DFT results

Crystal  System  Functional  Remark  Shortest bond from adsorbate Al to surface F [Å]  Shortest bond from adsorbate O to surface Al [Å]  Largest change in Al-O bond length on adsorption [Å]  Largest change in C-O bond length on adsorption [Å]  Largest change in C-C bond length on adsorption [Å]
AlMe2(OiPr) adsorbed on amorphous Al2O3 with 7.2 F per nm²  0.90 intact molecules per nm²  r2SCAN+rVV10  one small patch, and a learned potential made the glass; the surface is metastable, as it has a lower form; a bond of the surface opens  1.85  1.82  0.180  0.066  -0.010